β-ZrF4(100) with one added ZrF4 unit, ligand transfer F* + B(CH3)3 → CH3* + BF(CH3)2, which hands CH3 to the added Zr atom (originally bonded to 6 F), 1.54 nm² cell / r2SCAN+rVV10 / d_C-Zr (new bond, product) 2.20 angstrom